DFT results

With HSE06, we obtain for La incorporated on the In sublattice (La_In) in cubic indium phosphide (F-43m) (electrically neutral) (remark: from a small supercell, whose images affect the defect strongly) a La–P distance to the 4 nearest P neighbors of 2.79 Å and a stretching force constant between lanthanum and each of its 4 nearest phosphorus atoms of 6.1 eV/Å².

Calculations on La incorporated on the Ga sublattice (La_Ga) in cubic gallium phosphide (electrically neutral) with PBEsol (remark: from a small supercell, whose images affect the defect strongly) yield a La–P distance to the 4 nearest P neighbors of 2.73 Å.